Simulation summary

PBE+D3(BJ) predicts that InVSe4 [P3m1] (spin-restricted) has an energy relative to the solution obtained from ferromagnetic initial spins of 40.13 meV per V atom.
PET-OMat-S (machine-learned potential) predicts that In2GaNSb2 [P3m1] has a C44 of 16.81 GPa, a νH of 0.335, a speed of sound (longitudinal, polycrystalline) of 3.457 km/s, an aggregate shear-wave velocity VS of 1.722 km/s and a ΘD (elastic) of 191.9 K.